formula	symmetry	case	functional	remark	result
monoclinic hafnia	P2$_{1}$/c, no. 14	H$_\text{i}$-W$_\text{Hf}$ pair, net spin moment: 1 μB for charge +2, 2 μB for charge +1, metastable defect configuration for charge +1	r2SCAN meta-GGA	the spin is unsure; the pair isn't bound at some charges	mass-weighted displacement ΔQ between charge states +2 and +1 1.68 amu^½ Å; max. atomic displacement, +2/+1 0.11 angstrom
α-aluminum oxide	-	H$_\text{i}$-F$_\text{O}$ pair, net spin moment: 1 μB for charge +3, 0 μB for charge +2, metastable defect configuration for charge +3	r2SCAN meta-GGA	the pair isn't bound at some charges; one charge would lose its carrier to a band	mass-weighted displacement ΔQ between charge states +3 and +2 1.41 amu^½ Å; max. atomic displacement, +3/+2 0.14 angstrom